DFT results

- tetragonal Ga1 Hf5 Sn2 (space group I4/mcm): GGA-PBE net magnetic moment μ 0.00 μ_B/atom
- tetragonal iron(III) vanadate (space group I-4): PBE+U net magnetic moment μ 0.00 μ_B/atom
- NbOF3 (space group Cmcm): r2SCAN+rVV10 net magnetic moment μ 0.00 μ_B/atom
- UB2C (space group Pmma): r²SCAN net magnetic moment μ 0.00 μ_B/atom
- orthorhombic Cr2 Cs2 F5 O1 (space group Fmm2): r2SCAN+U net magnetic moment μ 0.00 μ_B/atom
- SbTeI (space group C2/m): optB86b-vdW net magnetic moment μ 0.00 μ_B/atom
- monoclinic Cr1 H2 Mn1 O4 (space group Cc): PBE+U net magnetic moment μ 0.12 μ_B/atom
- rhombohedral trilithium heptaphosphide (space group R3c): r²SCAN net magnetic moment μ 0.00 μ_B/atom
- orthorhombic Ba1 Cu1 F7 Fe1 (space group Imma): GGA-PBE net magnetic moment μ 0.40 μ_B/atom
- tetragonal Ag1 Cd2 Ga1 Te4 (space group I-42m): HSE net magnetic moment μ 0.00 μ_B/atom
- KBiP2O7 (space group P21/c): r²SCAN net magnetic moment μ 0.00 μ_B/atom
- B2 iron monoaluminide, ISPIN = 1: r²SCAN net magnetic moment μ 0.00 μ_B/atom
- L12 YIn3: GGA-PBE net magnetic moment μ 0.00 μ_B/atom
- delafossite palladium cobalt oxide: GGA-PBE net magnetic moment μ 0.00 μ_B/atom
- hexagonal Ba1 Nb1 O6 Pa1 (space group P-6c2): r²SCAN net magnetic moment μ 0.00 μ_B/atom
- BaSbSe2F (space group P-1): r2SCAN+rVV10 net magnetic moment μ 0.00 μ_B/atom
- rhombohedral In1 Na1 Sn1 (space group R-3): r²SCAN net magnetic moment μ 0.00 μ_B/atom
- Lu2Te3 (space group Fddd): r²SCAN net magnetic moment μ 0.00 μ_B/atom
- monoclinic As1 Cl3 O2 (space group Cc): r²SCAN net magnetic moment μ 0.00 μ_B/atom
- tetragonal Br1 Cl4 Cs1 Sn2 (space group I4/mcm): r2SCAN+rVV10 net magnetic moment μ 0.00 μ_B/atom
- hexagonal Cd1 Na2 Si1 (space group P6_3/mmc): r²SCAN net magnetic moment μ 0.00 μ_B/atom
- tetragonal Ba1 F6 Pb2 (space group P4mm): r²SCAN net magnetic moment μ 0.00 μ_B/atom
- rhombohedral B2 Ga1 Mg2 (space group R-3m): r²SCAN net magnetic moment μ 0.00 μ_B/atom
- tetragonal barium tungsten oxide: GGA-PBE net magnetic moment μ 0.00 μ_B/atom